DFT results

Task: estimate the scalar-relativistic r2SCAN result for a single gas-phase pair of neutral Li and Pt atoms (lowest-energy state found, separate α and β spatial orbitals).
Answer: total spin squared ⟨S²⟩ at an interatomic distance of 0.9 Å 0.75, total spin squared ⟨S²⟩ at an interatomic distance of 1 Å 0.75, total spin squared ⟨S²⟩ at an interatomic distance of 1.1 Å 0.76, total spin squared ⟨S²⟩ at an interatomic distance of 1.2 Å 0.76, total spin squared ⟨S²⟩ at an interatomic distance of 1.3 Å 0.75 and total spin squared ⟨S²⟩ at an interatomic distance of 1.4 Å 0.75

Q: What does optB88-vdW//rev-vdW-DF2 give for the reaction MoHCp2* → MoCp2* + H* on Mo/N-terminated β-Mo2N(001) (remark: the same calculation in rev-vdW-DF2 missed its lab check)?
A: The forward activation barrier from the adsorbed reactant is 0.31 eV.

Q: What does r2SCAN with half a core hole give for an O atom (of a hydroxyl; neighbours Zn at 2.25 Å (which has 5 O), In at 2.33 Å (6 O), In at 2.48 Å (5 O); H at 0.969 Å; 0.97 Å from the defect) at interstitial H (charge +1; as a hydroxyl; nearest metals Zn at 2.6 Å, In at 2.8 Å, Zn at 2.8 Å, In at 2.9 Å and Ga at 3.0 Å) in amorphous InGaZnO_x (In/Ga/Zn molar ratio 5/1/3) (convolved with a 1 eV broadening function, energies calibrated on the observed peak of ZnO) (remark: such values missed their lab check; a learned potential made the glass; includes a lasting rearrangement of the glass)?
A: The X-ray absorption onset E_onset at the O K edge (0.25 Mb criterion) is 532.89 eV, the centre of gravity of the oxygen K-edge X-ray absorption spectrum over 528–548 eV is 539.51 eV, the oxygen K-edge absorption peak energy (1st of 3 peaks) is 535.0 eV, the O K-edge XAS peak position (peak 2 of 3) is 538.5 eV and the energy of the 3rd of 3 peaks in the O K-edge XAS spectrum is 543.7 eV.

Task: estimate the rev-vdW-DF2 result for adsorbed O₃ on Ru(101̄5) (remark: this method missed its lab check; some starts fell apart, so it may be short-lived).
Answer: chemisorption or physisorption energy (negative if bound) -4.00 eV and formation energy w.r.t. H₂O(g) + H₂(g) 4.58 eV